DFT results

| compound | system | functional | remark | log10 of the uptake rate on Mo(110) over that on Si3N4 (150 °C) | log10 of the uptake rate on Mo(110) over that on Si3N4 (250 °C) | log10 of the uptake rate on Mo(110) over that on Si3N4 (350 °C) |
|---|---|---|---|---|---|---|
| clean Mo(110) vs. a-Si₃N₄, σ(NH₂) = 4.3 nm⁻², σ(NH) = 4.3 nm⁻² | initial uptake of tricarbonyl(cycloheptatriene)molybdenum after the inhibitor butanal (100 Pa; a full layer wherever it stays), precursor supplied at 10 Pa | transition-state theory on optB88-vdW//r2SCAN+rVV10 (no better than guessing on published processes) | r2SCAN+rVV10 missed its lab check on sticking probabilities; first steps on ideal surfaces, not a film's selectivity; one patch of a glass that a learned potential made; the slab has a lower form; this approach missed its lab check on selectivity; uptake on Mo(110) may be too low | -33.5 | -27.6 | -23.6 |